DFT results

Formula & Case & Method & Remark & Result \\
\hline
hydroxylated monoclinic ZrO$_2$(-111) with 4.5×10¹⁴ cm⁻² bridging OH groups & reaction O-H* + (O)2Zr(NMe2)2* → (O)3Zr(NMe2)* + HNMe2 (later ligand exchange; following O-H* + Zr(NMe2)4 → O-Zr(NMe2)3* + HNMe2 and then O-H* + O-Zr(NMe2)3* → (O)2Zr(NMe2)2* + HNMe2; the grafted Zr is bonded to four O of the surface), 1.33 nm² supercell & transition-state theory on RPBE//r²SCAN+rVV10 & r2SCAN+rVV10 missed its lab check on barriers; may be largely strain; the products lie above the transition state & log₁₀ of the first-order rate constant for crossing the barrier from an intermediate, in s⁻¹, at 100 °C 3.3; log₁₀ of the first-order rate constant for crossing the barrier from an intermediate, in s⁻¹, at 200 °C 5.2; log₁₀ of the first-order rate constant for crossing the barrier from an intermediate, in s⁻¹, at 300 °C 6.5; log₁₀ of the first-order rate constant for crossing the barrier from an intermediate, in s⁻¹, at 400 °C 7.4 \\
H/Si(110) surface, H-covered everywhere but the reaction site & reaction GeCl4(g) → GeCl3* + Cl* (dissociative adsorption) at two bonded surface atoms (bare Si and bare Si), 1.25 nm² supercell & transition-state theory on HSE06-D3(BJ)//r²SCAN+rVV10 with a CCSD(T) cluster correction & r2SCAN+rVV10 missed its lab check on barriers & base-10 logarithm of the rate constant (s⁻¹) at 800 °C, with the adsorbed state as the initial state 11.2; base-10 logarithm of the rate constant (s⁻¹) at 1000 °C, with the adsorbed state as the initial state 11.3 \\
otherwise clean (001) surface of Si$_{0.25}$Ge$_{0.75}$, 2×1 reconstructed & reaction H* + H* → H2(g) (recombinative desorption) at the two atoms of one dimer (Si-H and Si-H), 2.51 nm² supercell & transition-state theory on r²SCAN+rVV10 & this method missed its lab check on barriers; one random arrangement of the alloy & log10 of the rate constant in s⁻¹ at 300 °C -7.5; log10 of the rate constant in s⁻¹ at 400 °C -4.3; log10 of the rate constant in s⁻¹ at 500 °C -2.0 \\
AlN(10-10) with Al-NH$_2$ and N-H surface groups, one on each top Al and N atom & reaction N-H* + N-AlMeCl* → (N)2AlCl* + CH4 (later ligand exchange; following N-H* + AlMe2Cl → N-AlMeCl* + CH4; the grafted Al is bonded to one N and one NH2 of the surface), 0.93 nm² supercell & transition-state theory on rev-vdW-DF2//r²SCAN+rVV10 & r2SCAN+rVV10 missed its lab check on barriers; may be largely strain & log10 of the rate constant in s⁻¹ at 100 °C -7.1; log10 of the rate constant in s⁻¹ at 200 °C -2.9; log10 of the rate constant in s⁻¹ at 300 °C -0.2; log10 of the rate constant in s⁻¹ at 400 °C 1.8 \\
Ru(0001) with its terrace covered by 4.0 Br per nm² & etch step *RuBr + *Br → RuBr2(g) (the Ru is an adatom, and takes Br from the terrace), 1.01 nm² supercell & transition-state theory on rev-vdW-DF2//r²SCAN+rVV10 & not checked against measurements; a higher saddle may lie on the way; the products lie above the transition state & log10 of the rate constant for crossing the barrier (in s⁻¹) at 25 °C 4.9; log10 of the rate constant for crossing the barrier (in s⁻¹) at 250 °C 8.1; log10 of the rate constant for crossing the barrier (in s⁻¹) at 600 °C 9.8 \\
amorphous SiO$_2$ surface with an OH density of 4.1 nm⁻² & reaction O-H* + O-SiH2I* → (O)2SiH2* + HI (later ligand exchange; following O-H* + SiH2I2 → O-SiH2I* + HI; the grafted Si is bonded to one O of the surface), 1.45 nm² supercell & transition-state theory on rev-vdW-DF2//r²SCAN+rVV10 & r2SCAN+rVV10 missed its lab check on barriers; one patch of a glass that a learned potential made & log10 of the rate constant in s⁻¹ at 100 °C 2.0; log10 of the rate constant in s⁻¹ at 200 °C 3.9; log10 of the rate constant in s⁻¹ at 300 °C 5.1; log10 of the rate constant in s⁻¹ at 400 °C 5.9 \\
clean Si(001)-(2×1) surface & reaction SiH4(g) → SiH3* + H* (dissociative adsorption) at neighbouring atoms of two dimers in one row (bare Ge and bare Ge), 2.36 nm² supercell & transition-state theory on HSE06-D3(BJ)//r²SCAN+rVV10 & r2SCAN+rVV10 missed its lab check on barriers; a state with two lone dangling bonds may have a lower, spin-polarized form & base-10 logarithm of the rate constant (s⁻¹) at 800 °C, with the adsorbed state as the initial state 9.1; base-10 logarithm of the rate constant (s⁻¹) at 1000 °C, with the adsorbed state as the initial state 9.6 \\
H-covered In0.25Ga0.75N(000-1) & reaction Mg(C5H5)2(g) + H* → MgC5H5* + C5H6(g) (exchange with a surface group; the molecule's C atom bonds to the surface group's H atom, and the rest of the molecule stays on the surface) at a surface N atom, H on three top atoms in four, 1.11 nm² cell & transition-state theory on rev-vdW-DF2//r²SCAN+rVV10 & not checked against measurements; a higher saddle may lie on the way; a lower path may exist; one random arrangement of the alloy & base-10 logarithm of the rate constant (s⁻¹) at 700 °C, with the adsorbed state as the initial state 2.1; base-10 logarithm of the rate constant (s⁻¹) at 900 °C, with the adsorbed state as the initial state 4.0; base-10 logarithm of the rate constant (s⁻¹) at 1100 °C, with the adsorbed state as the initial state 5.4 \\
(2×1)-reconstructed Ge(100) surface with each dimer atom capped by a single H & etch step (*Ge)2(*GeH)GeH + H2O(g) + H2O(g) → (*Ge)2GeH(OH) + *GeH2 + H2O(g) (H2O breaking the Ge-Ge dimer bond, with a second H2O as the proton's relay), cell area 1.28 nm² & transition-state theory on HSE06-D3(BJ)//r²SCAN+rVV10 with a ωB97M-V cluster correction & r2SCAN+rVV10 missed its lab check on barriers & log10 of the forward rate constant (s⁻¹) at 25 °C, starting from the adsorbed reactant -10.4; log10 of the forward rate constant (s⁻¹) at 250 °C, starting from the adsorbed reactant -1.2; log10 of the forward rate constant (s⁻¹) at 600 °C, starting from the adsorbed reactant 3.6 \\
bare (10-10)-oriented wurtzite ZnO substrate & reaction MoO2Cl2 → MoO2Cl* + Cl* (dissociative adsorption), 1.34 nm² supercell & transition-state theory on rev-vdW-DF2//r²SCAN+rVV10 & r2SCAN+rVV10 missed its lab check on barriers; a lower path may exist & base-10 logarithm of the rate constant (s⁻¹) at 100 °C, with the adsorbed state as the initial state 8.9; base-10 logarithm of the rate constant (s⁻¹) at 200 °C, with the adsorbed state as the initial state 9.5; base-10 logarithm of the rate constant (s⁻¹) at 300 °C, with the adsorbed state as the initial state 9.9; base-10 logarithm of the rate constant (s⁻¹) at 400 °C, with the adsorbed state as the initial state 10.2 \\
(01-12) surface of α-AlF$_3$ at its hexacoordinate site & ligand transfer F* + Al(CH3)3 → CH3* + AlF(CH3)2, which hands CH3 to a top Al atom (originally bonded to 6 F), 1.92 nm² supercell & transition-state theory on r²SCAN+rVV10 & this method missed its lab check on barriers; a higher saddle may lie on the way; a lower path may exist; much of the barrier may be the way back from a partly reacted state; the products lie above the transition state; the saddle may be that of another motion & base-10 logarithm of the forward rate constant in s⁻¹ at 150 °C, with the adsorbed state as the initial state -5.8; base-10 logarithm of the forward rate constant in s⁻¹ at 250 °C, with the adsorbed state as the initial state -2.0; base-10 logarithm of the forward rate constant in s⁻¹ at 350 °C, with the adsorbed state as the initial state 0.6 \\
β-Si3N4(0001) with 6.0 NH2 and 6.0 NH per nm² & reaction N-H* + Si2H6 → N-SiH3* + SiH4 (first ligand exchange), 1.50 nm² cell & transition-state theory on ωB97M-V//r²SCAN+rVV10 & r2SCAN+rVV10 missed its lab check on barriers & base-10 logarithm of the rate constant (s⁻¹) at 300 °C, with the adsorbed state as the initial state 0.4; base-10 logarithm of the rate constant (s⁻¹) at 400 °C, with the adsorbed state as the initial state 2.2 \\
bare Mo(110) surface & reaction C5H5* → C5H4* + H* (ligand's decomposition on a metal; following CpH → C5H5* + H), 1.12 nm² supercell & transition-state theory on rev-vdW-DF2//r²SCAN+rVV10 & - & log10 of the rate constant in s⁻¹ at 100 °C 3.3; log10 of the rate constant in s⁻¹ at 200 °C 5.5; log10 of the rate constant in s⁻¹ at 300 °C 6.9; log10 of the rate constant in s⁻¹ at 400 °C 7.9 \\
W(110) with 5.3 Cl per nm² on its terrace & etch step *WCl5 + *Cl → WCl6(g) (the W is an adatom, and takes Cl from the terrace), 1.13 nm² cell & transition-state theory on r²SCAN+rVV10 & not checked against measurements; a higher saddle may lie on the way; the products lie above the transition state & log₁₀ k at 25 °C (k in s⁻¹, from the initial state) -35.9; log₁₀ k at 250 °C (k in s⁻¹, from the initial state) -14.8; log₁₀ k at 600 °C (k in s⁻¹, from the initial state) -3.6 \\
biaxially strained (−1.5%) clean Si(001)-(2×1) & reaction Pb (adatom) + Si (top layer) → Pb (top layer) + Si (adatom) (an adatom's exchange into the top layer), 2.29 nm² supercell & transition-state theory on RPBE//r²SCAN+rVV10 & not checked against measurements; a higher saddle may lie on the way; a structure isn't fully relaxed & log10 of the rate constant in s⁻¹ at 400 °C 3.0; log10 of the rate constant in s⁻¹ at 600 °C 5.3; log10 of the rate constant in s⁻¹ at 800 °C 6.7; log10 of the rate constant in s⁻¹ at 1000 °C 7.7 \\
stepped 4H-SiC(000-1) surface with bilayer steps, H-terminated except at the reaction site & reaction CH3* + H* → CH2* + H2(g) (elimination from an adsorbed fragment; the group's H leaves with the other site's H, and its C atom bonds to that site) at an atom of a step's edge and a top atom bonded to it (Si-CH3 and C-H), 2.62 nm² supercell & transition-state theory on RPBE//r²SCAN+rVV10 & not checked against measurements & log10 of the rate constant in s⁻¹ at 1100 °C -0.7; log10 of the rate constant in s⁻¹ at 1350 °C 1.7; log10 of the rate constant in s⁻¹ at 1600 °C 3.5 \\